According to r²SCAN+rVV10, a (10-1)-oriented triclinic Hg8Zn3RuTe12 surface (space group No. 1) has a surface formation energy of 0.38 J m-2.
According to r²SCAN+rVV10, a (010)-oriented orthorhombic LiZnCl3 surface (space group No. 36) has a surface formation energy of 0.10 J m-2.
According to r2SCAN meta-GGA, a (111)-oriented cubic Ca4Al6O12Te surface (space group No. 217) (remark: may be polar) has a surface formation energy of 1.41 J m-2.
According to r2SCAN meta-GGA, the (001) surface of ruarsite (RuAsS) has a surface formation energy of 1.25 J m-2.
At the r²SCAN+rVV10 level, a (021)-oriented orthorhombic K2InBi surface (space group No. 57) shows a surface formation energy of 0.36 J m-2.
At the r2SCAN meta-GGA level, a (310)-oriented spinel Y2CdSe4 surface shows a surface formation energy of 0.63 J m-2.
According to r²SCAN+rVV10, a (02-21)-oriented trigonal In2Te surface (space group No. 164) has a surface formation energy of 0.40 J m-2.
According to r2SCAN meta-GGA, a (103)-oriented tetragonal Ta2Si surface (space group No. 140) has a surface formation energy of 2.88 J m-2.